{"formula": "Cd3Hg2SeTe4", "sg": "R3m", "xc": "PET-OMat-S (machine-learned potential)", "lowest optical-branch frequency at the BZ center (negative for an imaginary mode) [cm-1]": 17.91, "directionally averaged lattice thermal conductivity κ_L at 300 K [W/(m K)]": 1.359, "lattice thermal conductivity perpendicular to the c axis at 300 K [W/(m K)]": 1.434, "isotropic average of the lattice thermal conductivity tensor at 300 K in the absence of isotopic disorder [W/(m K)]": 1.365}
{"formula": "Zn2Cd2STe3", "sg": "Pm, No. 6", "case": "cell parameters taken from Hg2Zn2STe3", "xc": "PET-OMat-S (machine-learned potential)", "remark": "without LO-TO splitting", "highest Γ-point phonon frequency [cm-1]": 228}
{"formula": "Nb7MoC4", "sg": "P3m1", "xc": "PBEsol", "DOS near E_F (about ±0.4 eV) [states/eV per atom]": 0.492, "Voigt–Reuss–Hill shear modulus [GPa]": 103.9, "E_Hill [GPa]": 272.2, "maximum zone-centre phonon frequency ω_max of the modelled cell [cm-1]": 658.5, "mixing energy relative to Mo2C and Nb2C in the P-3m1 structure [meV atom⁻¹]": -10.04, "Poisson's ratio (Voigt–Reuss–Hill average)": 0.309}
{"formula": "Ba5OSe4", "sg": "Immm", "xc": "PBEsol", "volume [Å³ per atom]": 32.1}
{"formula": "Ga2AlP2As", "sg": "P-3m1", "xc": "GFN1-xTB (tight binding)", "bulk modulus K [GPa]": 79}
{"formula": "BiFeTiNaO6", "sg": "R3, No. 146", "xc": "SevenNet-0 (machine-learned potential)", "elastic constant C44 [GPa]": 32.30, "maximum zone-centre phonon frequency ω_max of the modelled cell [cm-1]": 643.4, "Poisson's ratio (Voigt–Reuss–Hill average)": 0.310, "polycrystalline P-wave velocity [km/s]": 4.958, "aggregate shear-wave velocity V_S [km/s]": 2.603, "Debye temperature from elastic constants [K]": 376.5}
{"formula": "SnHfS4", "sg": "Cm, No. 8", "xc": "rVV10", "computed electronic band gap [eV]": 0.98}
{"formula": "Cd3MgS2Se2", "sg": "R3m, No. 160", "case": "+2% (0001) biaxial strain, out-of-plane dimension fixed", "xc": "PET-OMat-S (machine-learned potential)", "lowest optical-branch frequency at the BZ center (negative for an imaginary mode) [cm-1]": -35.91}
{"formula": "NbW4Ta2", "sg": "R-3m, No. 166", "xc": "HSE12s", "DOS near E_F (about ±0.2 eV) [states/eV per atom]": 0.585}
{"formula": "ZrSe2I2", "sg": "C2/m, No. 12", "case": "+1% isotropic strain within the (001) plane", "xc": "evGW@r2SCAN", "computed electronic band gap [eV]": 2.60}
{"formula": "GaZnIr2", "sg": "I4/mmm, No. 139", "xc": "r2SCAN+SOC", "volume [Å³ per atom]": 13.6}
{"formula": "Sn2CdSrO6", "sg": "R3, No. 146", "xc": "PBEsol+D3(BJ)", "m_e* [m_0]": 0.24}
{"formula": "ordered Mg0.2Hg0.8Se", "sg": "I-4m2, No. 119", "xc": "r²SCAN", "theoretical density [g cm⁻³]": 7.027, "mean NN distance [Å]": 2.647, "cell length a [Å]": 4.352, "unit cell dimension c [Å]": 30.48, "⟨d⟩ from the Se site to its 4 NNs [Å]": 2.657}
{"formula": "Rh2TiW3", "sg": "Fmm2, No. 42", "xc": "BEEF-vdW", "DOS near E_F (about ±0.2 eV) [states/eV per atom]": 0.932}
{"formula": "Ta2CO", "sg": "P4/mmm", "case": "on the lattice of Zr2CO", "xc": "r2SCAN+SOC", "DOS near E_F (about ±0.2 eV) [states/eV per atom]": 0.543}
{"formula": "Fr2AsP2", "sg": "Fmmm", "xc": "PBEsol", "harmonic mean of the directional hole effective masses [m_0]": 0.614}